Simulation summary

## Hg3S2 (space group C2/m)
r2SCAN+rVV10 results
volume per atom: 25.1 A^3/atom

## NaMnIO6 (space group #148)
r²SCAN results
volume per atom: 13.3 A^3/atom

## CsCl-type LaAg (space group Pm-3m)
r²SCAN results
density ρ: 7.37 g/cm3
ΔE vs. competing phases: 8 meV atom⁻¹
E_coh: 3.66 eV/atom
N(E_F): 0.75 per eV per atom

## Rb2CdP2O7 (space group P21/c)
r2SCAN+rVV10 results
formation energy from the elements: -2.35 eV/atom

## Ba3(O2)F4 (space group #12)
r2SCAN+rVV10 results
volume per atom: 18.3 A^3/atom

## Rb2NiAs2 (space group #87)
r²SCAN results
formation energy from the elements: -0.41 eV/atom

## LuAgSb2 (space group #129)
r²SCAN results
K_0: 71 GPa

## LiV4O5 (space group #87)
r²SCAN results
formation energy from the elements: -2.38 eV/atom

## LaY2Ir7B2 (space group #166)
r²SCAN results
formation energy from the elements: -0.76 eV/atom

## CsMn4As3 (space group #164)
r2SCAN+rVV10 results
calculated electronic band gap: 0.10 eV

## Mn2CrBrCl5 (space group #31)
r2SCAN+U results
maximum on-site magnetic moment: 4.45 μ_B
saturation magnetization: 0.00 T
FM stabilisation energy against the most favourable competing order: -20 meV per magnetic atom

## Li2YScO4 (space group #13)
r²SCAN results
formation energy from the elements: -3.13 eV/atom

## La5Sb3As (space group #193)
r²SCAN results
density ρ: 6.66 g/cm3
ΔE vs. competing phases: 36 meV atom⁻¹
E_coh: 4.77 eV/atom
N(E_F): 0.60 per eV per atom

## ordered Na0.5Li1.5ZnO2 (space group #5)
HSE06 results
calculated lowest direct bandgap: 3.89 eV

## Fe2Cr3O8 (space group #212)
r2SCAN+U results
volume per atom: 10.8 A^3/atom

## simple cubic barium bismuthate
r²SCAN results
density ρ: 7.85 g/cm3
ΔE vs. competing phases: 27 meV atom⁻¹
E_coh: 4.54 eV/atom
N(E_F): 0.16 per eV per atom
experimental value: BaBiO3 (orthorhombic): density = 7.88 g/cm³